compound & symmetry & system & method & remark & result \\
\hline
ordered Mg$_{0.75}$Cd$_{0.25}$Te & P$\bar{4}$m2 & selenium-on-tellurium substitution (SeTe) (next to 2 Cd and 2 Mg), 1 in 16 & r2SCAN & - & substitution energy -0.51 eV \\
SiN$_{2}$ & Pa$\bar{3}$ & zinc-on-silicon substitution (ZnSi), 1 in 16 & r2SCAN & - & substitution energy 5.58 eV \\
Ge$_{2}$Bi$_{2}$Se$_{5}$ & - & bromine-on-selenium substitution (BrSe) (next to 3 Bi) in a sheet, 20% Br & HSE06 & doubtful & work function 4.40 eV \\
Sn$_{6}$Cu$_{5}$Au & P$\bar{3}$m1 & - & PBEsol+D3(BJ) & - & density of states within about 0.4 eV of the Fermi level 0.310 states/eV per atom \\
Ru2Al3 & I4/mmm & Si substituting for Ru, 1 in 10 & LDA & doubtful: it includes the strain energy of another functional's geometry & substitution energy 2.09 eV \\
Mg4Ag6InHg & P2/m & - & PBEsol & - & bulk modulus 81 GPa \\
Cu$_{2}$AgAu$_{2}$Pd$_{2}$ & C2/m & (001) surface, 5.9 Å film & optB88-vdW & doubtful & density of states within about 0.2 eV of the Fermi level 0.364 states/eV per atom \\
SnPbO$_{3}$ & R$\bar{3}$c & (11$\bar{2}$0) surface, 5.8 Å film & HSE06 & - & ionization energy 5.88 eV \\
Ba2TiSnO6 & Amm2 & Sr substituting for Ba, 1 in 6 & r2SCAN+rVV10 & - & substitution energy 0.05 eV \\
GaIrBaO$_{6}$ & P312 & - & PBEsol & - & formation energy -1.52 eV/atom \\
CrRbCl$_{3}$ & P$\bar{1}$ & neutral vacancy on the chromium sublattice (VCr) (4-fold site), 30-atom cell, from the pure elements & r2SCAN+rVV10 & not the ground state; doubtful: it includes the strain energy of another functional's geometry & formation energy 0.31 eV \\
TaCrF$_{6}$ & P4/mmm & - & vdW-DF2 & - & net magnetic moment 0.31 μB/atom \\